Computed values

r2SCAN run on CoPdPt2 [No. 166] finished: formation energy from the elements = -0.10 eV per atom
r2SCAN+rVV10 run on CsBiBeTe3 [No. 11] finished: formation energy from the elements = -0.61 eV per atom
r2SCAN run on InS2BrO8 [No. 12] finished: formation energy from the elements = -1.27 eV per atom
r2SCAN run on CaCu(CO3)2 [P-1] finished: formation energy from the elements = -1.79 eV per atom
r2SCAN run on AgPt(PO4)2 [P-1] finished: formation energy from the elements = -1.47 eV per atom
r2SCAN run on olivine Fe2GeS4 finished: formation energy from the elements = -0.46 eV per atom
r2SCAN run on HfRh8 [No. 139] finished: formation energy from the elements = -0.29 eV per atom
r2SCAN+rVV10 run on C20H28CuNa2O26 [No. 12] finished: formation energy from the elements = -0.89 eV per atom
r2SCAN+rVV10 run on AgTi4Te8 [No. 216] finished: formation energy from the elements = -0.70 eV per atom
r2SCAN+rVV10 run on Rb2PoAt6 [No. 87] finished: formation energy from the elements = -0.78 eV per atom
r2SCAN run on KCa3(CO3)4 [No. 155] finished: formation energy from the elements = -2.18 eV per atom
r2SCAN run on Mn3Fe2 [No. 166] finished: formation energy from the elements = 0.16 eV per atom
r2SCAN+rVV10 run on NaSn3P3 [No. 26] finished: formation energy from the elements = -0.21 eV per atom
r2SCAN run on Sr4RhAu [No. 123] finished: formation energy from the elements = -0.38 eV per atom
r2SCAN+rVV10 run on Cs3Ce2DyS6 [No. 12] finished: formation energy from the elements = -2.14 eV per atom
r2SCAN+U+rVV10 run on RbCdFe2Br8 [C2/m] finished: formation energy from the elements = -0.95 eV per atom